Q: What does DFT-r2SCAN give for InGa3AsSb3 (Cm) (at 6 GPa)?
A: The lowest optical phonon frequency at Γ (imaginary shown as negative) is 45.98 cm-1.

Task: estimate the vdW-DF2 result for Zr3TiP2S4 (Pm).
Answer: E_f -1.48 eV per atom

Task: estimate the r2SCAN+rVV10 result for CdTiSO6 (P312).
Answer: conduction-band effective mass 0.60 m_0

Task: estimate the MACE-MPA-0 (machine-learned potential) result for V3C2 (R-3c).
Answer: compression modulus 300 GPa